Calculated properties

Calculations on CsNbS₆ (Cc, no. 9) with r2SCAN+rVV10 yield an effective mass of electrons at an angle of 2° to [101] of 2.5 m0, an effective mass of electrons at an angle of 11° to [101̄] of 4.2 m0 and an electron effective mass along the b axis of 6.2 m0. With r2SCAN+U+rVV10, we obtain for Mo₃SeBr₇ (P3m1, no. 156) a 300 K effective density of valence-band states NV of 3.4e+20 per cm³, a splitting between the top valence band and the next same-spin band of 0.18 eV and a magnitude of the VBM offset between spin channels of 0.66 eV. With DFT-HSE06, we obtain for CuNiCo₄S₈ (F4̄3m, no. 216) a computed energy band gap of 0.0 eV. Calculations on Na2HgPb (F-43m) with DFT-r2SCAN yield a Na–Hg nearest-neighbor distance of 3.19 Å, a shortest Na–Na bond length of 3.19 Å and a Na–Pb nearest-neighbor distance of 3.19 Å. With r2SCAN+U, we obtain for BaMn₂AmO₅ (P4/mmm, no. 123) a size of the spin moment per manganese atom with spin-orbit interaction included of 3.71 μ_B, a size of the spin moment per americium atom with spin-orbit interaction included of 5.29 μ_B and a total spin magnetic moment with spin-orbit coupling of 5.71 μB per formula unit. With DFT-r2SCAN, we obtain for Ba₃RhGa₃ (C2/m, no. 12) a modulus of rigidity (G) of 11.6 GPa, an E of 30.3 GPa, a Poisson's ratio of 0.31, a ρ of 5.60 g cm⁻³, a hydrostatic bulk modulus of 24.6 GPa and an elastic anisotropy (universal index) of 1.1. Calculations on C₁₀H₁₅NO₃ (P2₁, no. 4) with r2SCAN+rVV10 yield a CBM effective mass of 4.60 m0. Calculations on RbUO₃Cl (P2₁/m, no. 11) with DFT-r2SCAN yield a Cl-site Vzz of -5.65 ×10²¹ V/m², a quadrupole asymmetry parameter for chlorine of 0.36, an absolute value of the nuclear quadrupole coupling constant of chlorine of 11.2 MHz and a position of the highest-frequency peak in the chlorine NQR spectrum of 5.70 MHz.